{"formula": "gaseous La(SiMe3)Cl2", "case": "name: dichloro(trimethylsilyl)lanthanum", "xc": "ωB97X-D3(BJ)", "net atomic charge of lanthanum in the Hirshfeld scheme [e]": 0.76, "Hirshfeld q(SiMe3) [e]": -0.07, "Hirshfeld partial charge on each chlorine atom [e]": -0.35}
{"formula": "gaseous LaH(iPr)2⁺", "case": "doublet, cation of: hydridodiisopropyllanthanum", "xc": "ωB97X-D3(BJ)", "net atomic charge of lanthanum in the Hirshfeld scheme [e]": 0.85, "Hirshfeld atomic charge of the terminal H on the La centre [e]": -0.25, "least positive Hirshfeld charge on one isopropyl ligand [e]": 0.00, "most positive Hirshfeld charge on one isopropyl ligand [e]": 0.40, "spin population (Hirshfeld) of the lanthanum atom": 0.11, "Hirshfeld spin population on the terminal H atom bonded to the central La": 0.01}